Simulation summary

crystal & system & theory & remark & C_Q(¹¹⁵In) [MHz] \\
\hline
amorphous form of In$_{2}$O$_{3}$ & In atom (bonded to 6 O; 2.83 Å from the defect) at interstitial H (charge -1; as a hydroxyl; nearest metals In at 2.6 Å, In at 2.7 Å, In at 2.8 Å, In at 2.8 Å and In at 2.9 Å) & LAK on r²SCAN geometries & such values missed their lab check, which had only other elements; a learned potential made the glass; metals trap two of the electrons, and in HSE06 such forms are almost never as stable as charge +1; includes a lasting rearrangement of the glass & -278 \\